At the r2SCAN level, an In atom (bonded to 6 O at 2.12 to 2.36 Å) in amorphous In2O3 (defect-free, quenched sample 4) (remark: such values missed their lab check, which had only other elements; a learned potential made the glass) shows a ¹¹⁵In NMR quadrupolar coupling parameter C_Q of 200 MHz and an electric field gradient asymmetry parameter of 0.17. According to LDA, monoclinic (P21/c) Hf0.5Zr0.5O2 with Sr on 6.25% of the cation sites and compensating vacancies on 3.12% of the O sites (clamped to the polar phase's (111) plane at +2% biaxial strain, in its own lowest orientation, one quasi-random Hf15Zr15Sr2O62 cell) (remark: not checked against measurements) has a pseudocubic lattice parameter, shortest axis of 4.929 Å, an intermediate edge length of the pseudocubic cell of 5.096 Å and a longest edge of the pseudocubic cell of 5.294 Å. At the r2SCAN+rVV10 level, monoclinic (P21/c) ZrO2 with Sr on 6.25% of the cation sites and compensating vacancies on 3.12% of the O sites (stress-free, one quasi-random Zr30Sr2O62 cell) (remark: not checked against measurements) shows a calculated VBM–CBM gap (counting any defect levels) of 3.8 eV. At the ωB97M-V/SMD//B3LYP-D4 level, the transition state in the aqueous cleavage of the Hf-O bond of Hf(OH)3-OSi(OH)3 (a cluster model of a silicate of Hf) by acid hydrolysis with H3O⁺ (3 further explicit waters, etchant at 1 mol/L, hydrolysis; at this point: Hf-O breaks) shows a Wiberg bond index of the Hf–O bond to the leaving group of 0.06, an IAO net charge q(Hf) of the central atom of 1.86 e and an IAO-derived partial atomic charge on the O being displaced of -0.88 e. At the r2SCAN on r2SCAN+rVV10 geometries level, a surface Si atom (bonded to 2 Si and 4 Ti, and to Ta of the adsorbate; 0.1 Å below the adsorbate-free surface's top heavy atom) beside reacted Ta(NMe2)5 (split into C8H24N4Ta (on Si and Ti) and C2H6N (on Ti)) on clean C54-TiSi2(001) (coverage 0.64 per nm²) (remark: the thin slab distorts; the surface is metastable, as it has a lower form; other products may be lower) shows a Bader effective charge of silicon in the ground state of -0.74 e and a Bader charge on Si in the core-hole state, including the charge of the hole of -1.26 e. According to RPBE//r2SCAN+rVV10, the etch step (*Ge)(*GeH)(*Si)Si(OH) + H2O(g) → (*Ge)(*GeH)Si(OH)2 + *SiH (H2O breaking the Si-Si back bond) on Si0.5Ge0.5(100)-(2×1):H (one H per dimer atom) (at the Si that starts bonded to O at 1.66, Si at 2.36, Ge at 2.40 and Ge at 2.47 Å, whose 2.36 Å bond breaks, 1.22 nm² cell) (remark: not checked against measurements; one random arrangement of the alloy) has an energy change on adsorption of the intact reactant (negative if bound) of -0.16 eV, an energy of reaction (infinitely separated reactants to product) of 0.02 eV and a reaction energy at the most favourable site found (product relative to separated reactants) of -0.03 eV. At the ωB97M-V//ωB97X-D3(BJ) level, the gas-phase oxidative addition MoCp2 + SiH2Cl2 → MoH(SiHCl2)Cp2 (remark: this method missed its lab check on activation energies; spin-contaminated) shows an activation enthalpy at 298 K relative to the separated reactants on the singlet surface of 20.8 kJ mol⁻¹. At the r2SCAN+rVV10 level, a free-standing (001) film of 5 cation layers cut from anatase (I41/amd) TiO2 (bare) (remark: not checked against measurements) shows a diagonal component of the surface stress tensor along the 3.77 Å cell edge (tension positive) of 2.84 N/m, a τ_⊥ (surface stress normal to the 3.77 Å cell edge, tension positive) of 2.85 N/m and a magnitude of the surface shear stress along the 3.77 Å cell edge of 0.01 N/m. At the PBEsol at r2SCAN's lattice level, Sb on Si's site next to interstitial C in diamond cubic Si in Fd-3m (charge -1, Cs symmetry, local vibrational mode: the 3rd highest of 3, mostly of atoms other than the defect's C) shows a harmonic wavenumber for a supercell of 64 lattice sites with single-k-point sampling of 527 1/cm. According to PBEsol + dilute-defect thermodynamics, Pt vacancy in Pt2Si in I4/mmm (remark: the same calculation in r2SCAN missed its lab check on diffusion in compounds) has an Arrhenius formation energy at 300 °C at exact stoichiometry of 1.29 eV, an apparent defect formation energy at 300 °C, 0.2 at.% excess Pt of 1.94 eV and an apparent defect formation energy at 300 °C, 0.2 at.% excess Si of 0.37 eV. According to r2SCAN, an O atom (bonded to 1 In and 3 Zn; 3.50 Å from the defect) at an O vacancy (charge 0; the missing O was bonded to 1 In, 1 Ga and 2 Zn; nearest metals Ga at 1.7 Å, Zn at 1.7 Å, In at 2.6 Å, Zn at 2.8 Å and Ga at 3.7 Å) in non-crystalline InGaZnO4 formed by cooling at 3 kelvin per picosecond (remark: such values missed their lab check; a learned potential made the glass) has a ¹⁷O QCC (C_Q) of 2.49 MHz and an electric field gradient asymmetry parameter of 0.77. At the DD-r2SCAN level, Ir on Si's site in 3C-SiC in F-43m (in its lowest form at each charge) (remark: not checked against measurements) shows an elastic dipole P at charge +1, Fermi level at the valence band maximum, with P_ij = P δ_ij (positive for expansion of the host) of 7.9 eV. At the optB88-vdW//rev-vdW-DF2 level, CH3C(C)CH3 adsorbed on Al-terminated Al3Ti(110) (remark: the same calculation in rev-vdW-DF2 missed its lab check) shows a formation energy ΔE_f with respect to gaseous CH4 and H2 of 3.26 eV. At the DD-PBE0 on HSE06 geometries level, a vanadium-for-Si substitution in quartz (silicon(IV) oxide) in P3221 (charge 0, spin 1/2, about C2 symmetry, nucleus: Si with 4 O at 1.61 to 1.62 Å, 3.18 Å from the atom with the most spin, mean of 2 alike) (remark: the isotropic part lacks core polarization) shows a ²⁹Si isotropic hyperfine coupling constant of -1.52 MHz and a b(²⁹Si) (A∥ = a + 2b) of -0.70 MHz. According to binary-encounter-Bethe (BEB) theory on Hartree-Fock orbitals with an ωB97M-V threshold, gaseous SiHClBr2 (name: dibromochlorosilane) (remark: not checked against measurements) has an electron-impact ionization rate constant (Maxwellian EEDF, T_e = 2 eV) of 2.5e-16 m³/s, an electron-impact ionization rate constant (Maxwellian EEDF, T_e = 3 eV) of 2.5e-15 m³/s, an electron-impact ionization rate constant (Maxwellian EEDF, T_e = 5 eV) of 1.8e-14 m³/s and an electron-impact ionization rate constant (Maxwellian EEDF, T_e = 10 eV) of 9.7e-14 m³/s. According to LAK on r2SCAN geometries, a Zn atom (bonded to 4 O; 2.90 Å from the defect) at interstitial H (charge +1; as a hydroxyl; nearest metals Zn at 2.5 Å, In at 2.6 Å, In at 2.6 Å, Zn at 2.6 Å and Zn at 2.9 Å) in amorphous In-Zn-O with In:Zn = 1:1 (remark: such values missed their lab check; a learned potential made the glass; includes a lasting rearrangement of the glass) has a ⁶⁷Zn C_Q of -23.6 MHz.